{"compound": "4H-SiC", "system": "Ge(Si)-O(C) complex, 4H polytype, +2 charge state, C site with 4 Si neighbors at 1.88–1.90 Å and Si site with 4 C neighbors at 1.89–1.90 Å", "method": "r²SCAN", "remark": "such values missed their lab check", "initial-state C 1s core-level binding-energy shift relative to the perfect crystal, averaged over 3 atoms 2.4 Å from the defect center [eV]": 1.24, "initial-state Si 2p core-level binding-energy shift relative to the perfect crystal, averaged over 3 atoms 2.5 Å from the defect center [eV]": 1.76, "initial-state C 1s core-level binding-energy shift relative to the perfect crystal, averaged over 4 atoms 3.2 Å from the defect center [eV]": 0.97, "initial-state C 1s core-level binding-energy shift relative to the perfect crystal, averaged over 3 atoms 3.9 Å from the defect center [eV]": 0.87, "initial-state Si 2p core-level binding-energy shift relative to the perfect crystal, averaged over 3 atoms 3.9 Å from the defect center [eV]": 0.72}